Within r²SCAN+rVV10, a surface Rh atom (bonded to 9 Rh, and to In of the adsorbate; level with the adsorbate-free surface's top heavy atom; one of 3 alike) beside the adsorbed product of the step InMe3 → InMe2* + Me* on clean Rh(111) (surface coverage 1.01 nm⁻²) (remark: the product may have lower forms) is found to have a smallest bonded Rh–Rh distance of 2.63 Å, a longest Rh-Rh bond distance of 2.73 Å and a surface–adsorbate Rh–In bond length of 2.76 Å.